{"compound": "KSmS2", "space_group": "R-3m", "method": "r2SCAN+rVV10", "mean Bader basin volume (K) [Å³]": 20.8, "mean Bader basin volume (Sm) [Å³]": 17.9, "mean Bader basin volume (S) [Å³]": 33.9}